TiPd, film, in (100) orientation,, t ≈ 11 Å, outermost Pd atoms replaced with Au by optB88-vdW -> electronic density of states near the Fermi level (within about 0.2 eV) 1.405 states/eV per atom